Simulation summary

r2SCAN+D3(BJ) gives chlorine in Pbca, No. 61 a mean electron effective mass of 1.85 m_e.
HSE06 hybrid DFT gives Cu1 Mo1 in Pmma, No. 51 (remark: doubtful: it includes the strain energy of another functional's geometry) a formation energy of 0.35 eV/atom.
r2SCAN+D4 predicts that C2H4S2 in Pna21 has a volume of 13.9 Å³/atom.
GGA-PBEsol predicts that Cu2 F8 Ni1 Sr1 in P2/m, No. 10 (remark: not the ground state; without LO-TO splitting) has a highest zone-center phonon frequency of 478 cm-1.
PET-OMat-S (machine-learned potential) gives Ge5Si4C in Imm2 (at 5 GPa) a volume of 18.6 Å³/atom.
GGA-PBEsol gives CmPt2 in Fd-3m (-0.5% uniaxial strain along [111]) a lattice constant a of 7.623 Å, a density of 19.11 g/cm³, a mean distance to the nearest neighbour of 2.843 Å, a shortest distance from Pt to its first shell of neighbours of 2.690 Å, a longest distance from Pt to its first shell of neighbours of 2.701 Å and a mean transverse strain of 0.136 %.
GGA-PBEsol gives Ca3 Ni2 Sr2 in C2/m, No. 12 a bulk modulus of 25 GPa.
EAM (force field) predicts that Ag2 Ni1 in P-3m1, No. 164 has an elastic constant C44 of 33.01 GPa, a Poisson's ratio (Hill average) of 0.348, a longitudinal speed of sound in a polycrystal of 4.100 km/s, a transverse speed of sound in a polycrystal of 1.977 km/s and an elastic Debye temperature of 265.6 K.
PET-OMat-S (machine-learned potential) gives C2 Fe2 Y1 in I4/mmm, No. 139 a bulk modulus of 157 GPa.
GGA-PBEsol predicts that Au4 Li1 in Immm, No. 71 has a formation energy of -0.24 eV/atom.
r2SCAN meta-GGA gives B3 Nb2 V2 in C2/m, No. 12 a density of 6.180 g/cm³, a mean distance to the nearest neighbour of 2.132 Å, a lattice constant a of 10.56 Å, a lattice constant b of 3.179 Å, a lattice constant c of 5.283 Å and a β of the conventional cell of 104.0 °.
r2SCAN-L predicts that thortveitite-type indium germanate has a hole mass (harmonic mean over directions) of 1.317 m_e.